Within PBEsol ΔSCF on r2SCAN+rVV10 geometries, a C atom (bonded to H and 2 C) of intact adsorbed benzene on bare NiSi(010), in the setting Pnma, whose b is the shortest axis (coverage 0.89 per nm²) (remark: not checked against measurements; the thin slab distorts; the surface is metastable, as it has a lower form) is found to have a core-level C 1s binding-energy shift (relative to C bonded to H and 2 C in gaseous C6H6, after adding the adsorbate-free surface's work function) of -1.51 eV. A Ga atom (with a share of the trapped electrons; neighbours O at 1.94, 1.94 and 2.23 Å; H at 1.76 Å; nearest metal Ga at 2.50 Å; 1.74 Å from the defect) at an O vacancy holding one H (charge -1; as H on metal; the missing O was bonded to 2 Ga and 2 Zn; nearest metals Ga at 1.1 Å, Ga at 1.7 Å, Zn at 2.5 Å, Ga at 3.2 Å and Zn at 3.4 Å) in amorphous Ga-Zn-O with Ga:Zn = 2:1 was studied in r2SCAN ΔSCF (remark: not checked against measurements; a learned potential made the glass; metals trap two of the electrons, and in HSE06 such forms are almost never as stable as charge +1; includes a lasting rearrangement of the glass; without the cell's charged background, about 0.2 eV higher per unit of positive charge), where its Ga 2p BE shift vs. mean Ga BE of the defect-free film equals -0.44 eV.